Simulation summary

r²SCAN+rVV10 run on (101) surface of α-cristobalite SiO2 with 4.9 Q³ silanols/nm², band of the O-H stretch of hydrogen-bonded OH bonded to Si (the lower in wavenumber of 2 such; one mode per cell) at the reacting site before the step O-Ru(C5H5)(CO)2* + H2O → O-Ru(OH)(CO)2* + CpH (earlier: RuCpEt(CO)2 binds at O-H and loses Et as C2H6), A_cell = 1.6 nm² (remark: such values missed their lab check in r2SCAN+rVV10; rough for a hydrogen-bonded group) finished: anharmonic wavenumber ν̃_anh (Morse approximation) = 3241 cm^-1
r²SCAN+rVV10 run on hydroxylated m-HfO2(-111) surface (OH coverage: 2.3 nm⁻² terminal, 2.3 nm⁻² bridging), band of the O-H stretch of hydrogen-bonded OH bonded to Hf and In (one mode per cell) at the reacting site after the step O-H* + InMe3 → O-InMe2* + CH4, A_cell = 1.3 nm² (remark: such values missed their lab check in r2SCAN+rVV10; noisy force constants; the product may have lower forms; rough for a hydrogen-bonded group) finished: anharmonic wavenumber ν̃_anh (Morse approximation) = 3537 cm^-1
r²SCAN+rVV10 run on hydroxylated α-Al2O3(0001) (15.3 bridging OH/nm²), band of the O-H stretch of weakly hydrogen-bonded OH bonded to two Al (the highest in wavenumber of 3 such; 2 modes per cell) at the reacting site after the step Ru(dmbd)(CO)3 → Ru(dmbd)(CO)2* + CO (dmbd = 2,3-dimethylbutadiene), A_cell = 1.4 nm² (remark: such values missed their lab check in r2SCAN+rVV10; the product may have lower forms; rough for a hydrogen-bonded group) finished: anharmonic wavenumber ν̃_anh (Morse approximation) = 3673 cm^-1